Calculated properties

- hydroxylated monoclinic HfO₂(1̄11) slab with a terminal OH density of 2.3 nm⁻² and a bridging OH density of 2.3 nm⁻², reaction O-H* + HfCl4 → O-HfCl3* + HCl at a full inhibitor layer of butanethiol (bound by BuSH + OH* → C4H9S* + H2O; 3.8 per nm²), 1.31 nm² cell: ωB97M-V//r²SCAN+rVV10 (remark: not checked against measurements; other bonds change too) reaction energy between isolated reactants and isolated products -0.42 eV